Calculations on FRb [Fm-3m] (with the lattice vectors of CsF) with PBEsol yield an average nearest-neighbor distance of 2.990 angstrom and an avg. NN distance at the Rb site (6 neighbors) of 2.990 angstrom. With PBE, we obtain for MoO9W2 [Cmmm] (remark: without LO-TO splitting) a maximum zone-center phonon frequency (no LO-TO splitting) of 937 cm^-1. With PBE, we obtain for Ge3Pt8Si5 [Pm] (+0.5% equibiaxial strain in (001)) a longest Si bond length in the first coordination shell of 2.973 angstrom and a lattice strain perpendicular to the (001) planes of -0.515 %. Calculations on CrHfN4Zr2 [C2/m] (with the lattice vectors of HfZr2TiN4) with r2SCAN yield an average nearest-neighbor distance of 2.196 angstrom and an avg. NN distance at the Cr site (6 neighbors) of 2.171 angstrom. Calculations on Cu7LiO4 [P2/m] with PBEsol yield a calculated minimum direct band gap of 0.822 eV. Calculations on Hf3N8Si3 [C2] with MACE-MPA-0 (machine-learned potential) yield a bulk modulus B of 167 GPa. With r2SCAN+rVV10, we obtain for O6Sb2Sn [R3] an elastic constant C11 of 80.11 GPa, an elastic constant C12 of 73.75 GPa, an elastic constant C13 of 10.38 GPa, an elastic constant C33 of 161.2 GPa and an elastic constant C44 of 24.01 GPa. Calculations on CdGdHgPt [F-43m] with SevenNet-l3i5 (machine-learned potential) (remark: without LO-TO splitting) yield a maximum zone-center phonon frequency (no LO-TO splitting) of 106 cm^-1.